HSE06 hybrid DFT predicts that a neutral Pt vacancy (next to 3 Co, 4 Fe, 1 Ni and 4 Pt) in Fe3Co2Pt3Ni4 (space group Pm) (24-atom cell, from the pure elements) (remark: doubtful: it includes the strain energy of another functional's geometry) has a formation energy E_f of 1.6 eV.

HSE06 hybrid DFT predicts that the B_C defect in Zr3MgC2 (space group No. 194) (1 of 12 replaced) has a ΔE_sub of 1.1 eV.

MS0 predicts that Co2TaTi (110) (space group No. 123) (6.0-Å-thick slab) has a D(E) averaged from about 0.2 eV below to about 0.2 eV above EF of 0.977 states/eV per atom.

PET-OMat-S (machine-learned potential) predicts that Ni5Ta (100) (space group No. 65) (5.4-Å-thick slab) has a surface energy of 2.5 J/m2.